Calculated properties

compound, symmetry, system, functional, "shortest Au–Sb bond length, q = 0 [angstrom]", "distance of the Au atom from the lattice site, charge 0 [angstrom]"
AlSb, F-43m, Au on Al's site, DD-RSH-CAM, 2.66, 0.13